Calculated properties

orthorhombic YTa2O5N (Pnma), ion: Cu, by: interstitial, directions: 1 by a search for hops corrected in HSE06 (with a learned potential, which alone relaxed some or all structures) => migration barrier for interstitial Cu along the easiest path, by HSE06 1.89 eV
trigonal NaLi11Cu5AuSn6 (P3m1) by r²SCAN+rVV10 => volume 16 Å³/atom
monoclinic TlCuZn10S12 (Cm) by r²SCANh => calculated band gap 1.3 eV
triclinic Ca6La6BiGa17O6S36 (P1) by DFT-HSE06 => net magnetic moment 0.0 μB/atom
ZnBe2S3 (Fdd2) by DFT-HSE06 => calculated band gap 4.1 eV
cubic Li4Pt7As6 (Im-3m) by DFT-r2SCAN (remark: with spin-orbit coupling) => energy above competing phases 34 meV/atom
orthorhombic Sc2ZrNi4Si4 (Immm) by DFT-r2SCAN => formation energy -0.9 eV/atom
monoclinic BaCaPd3PtTl2In2 (Pm) by DFT-PBEsol => volume 24 Å³/atom
SrBe4O5 (C2) by DFT-HSE06 => calculated band gap 6.0 eV
trigonal Cs2Sc5Cu6Sn6 (P3m1) by r²SCAN+rVV10 => mean surface energy of the equilibrium shape 0.34 J/m², share of the equilibrium shape on its main form of face 79 %, flatness of the equilibrium shape 7.27, elongation of the equilibrium shape 1, sphericity of the equilibrium shape 0.52, formation energy of a 5 nm particle -0.369 eV per atom
Rh3Cu2Al4 (I4/mmm), (112) surface by DFT-r2SCAN => work function 4.7 eV
triclinic Li18Cd11Sn9AsHS39 (P1) by DFT-r2SCAN => density 3.43 g/cm³, energy above competing phases 29 meV/atom, cohesive energy 3.35 eV/atom